Simulation summary

compound, system, theory, remark, result
amorphous ternary oxide containing gallium and zinc in a mole ratio of 1 to 1, "O atom (bonded to 2 Ga and 1 Zn at 1.84 to 2.03 Å), sample 4, generated by quenching, no defect introduced", r2SCAN, such values missed their lab check; a learned potential made the glass, quadrupole coupling C_Q of ¹⁷O 3.71 MHz; field-gradient asymmetry η 0.47
amorphous In-Ga-Zn-O (In:Ga:Zn = 1:4:1), "O atom (bonded to 3 Ga; 3.43 Å from the defect) at an O vacancy (charge +2; the missing O was bonded to 3 Ga; nearest metals Ga at 2.4 Å, Ga at 2.8 Å, Ga at 2.9 Å, Ga at 3.2 Å and Ga at 3.3 Å)", LAK on r²SCAN geometries, such values missed their lab check; a learned potential made the glass; includes a lasting rearrangement of the glass, quadrupole coupling C_Q of ¹⁷O 5.58 MHz